dissociative electron ionisation of isolated AlF2(NH2) (products: AlF2, NH2⁺, 2 e⁻) by CCSD(T)//ωB97X-D3(BJ) (remark: not checked against measurements) -> thermochemical threshold energy at 0 K 15.75 eV
the gas-phase dissociative ionization e⁻ + InMe3(OMe2) → InMe3⁺ + Me2O + 2 e⁻ by B2GP-PLYP-D3(BJ)//ωB97X-D3(BJ) (remark: not checked against measurements) -> thermochemical threshold energy at 0 K 8.51 eV
O⁻ formation from gaseous MoO2Cl2 by electron-induced ion-pair dissociation, leaving MoOCl2⁺ by B2GP-PLYP-D3(BJ)//ωB97X-D3(BJ) (remark: not checked against measurements) -> thermochemical threshold energy at 0 K 14.05 eV
the gas-phase dissociative ionization e⁻ + CrCl3 → CrCl2 + Cl⁺ + 2 e⁻ by PBE0-D3(BJ)//ωB97X-D3(BJ) (remark: not checked against measurements) -> thermochemical threshold energy at 0 K 15.93 eV
the gas-phase dissociative electron attachment e⁻ + MoOF → MoF⁻ + O by PBE0-D3(BJ)//ωB97X-D3(BJ) (remark: not checked against measurements; a ground state's spin is unsure) -> thermochemical threshold energy at 0 K 5.58 eV
gas-phase dissociative ionization e⁻ + ScEtCl2 → ScCl2 + C2H5⁺ + 2 e⁻ by CCSD(T)//ωB97X-D3(BJ) (remark: not checked against measurements) -> thermochemical threshold energy at 0 K 11.33 eV
the gas-phase dissociative ionization e⁻ + CoOCl2 → CoCl2⁺ + O + 2 e⁻ by CCSD(T)//ωB97X-D3(BJ) (remark: not checked against measurements; some of this molecule's thresholds have a large triples correction) -> thermochemical threshold energy at 0 K 12.62 eV
gas-phase dissociative electron attachment e⁻ + Ta(OMe)4 → Ta(OMe)3⁻ + OCH3 by PBE0-D3(BJ)//ωB97X-D3(BJ) (remark: not checked against measurements) -> thermochemical threshold energy at 0 K 4.11 eV